compound & space group & measured & method & result \\
\hline
terbium cobalt silicide TbCo₂Si₂ & I4/mmm & - & r²SCAN & density 7.65 g/cm³; energy relative to competing phases -93 meV/atom; DOS(EF) 0.44 per eV per atom \\
InTaSeS & P3m1 & - & r²SCAN & density 7.54 g/cm³; energy relative to competing phases 5 meV/atom; cohesive energy 4.83 eV/atom; DOS(EF) 0.36 per eV per atom \\
hcp Al & - & Al (Fm-3m): density 2.7 g/cm³ (cast) & r²SCAN & density 2.78 g/cm³; energy relative to competing phases 37 meV/atom; DOS(EF) 0.39 per eV per atom \\
CoNiBe2 & Fm-3m & - & r²SCAN & density 6.60 g/cm³; energy relative to competing phases -4 meV/atom; cohesive energy 4.60 eV/atom; DOS(EF) 0.33 per eV per atom \\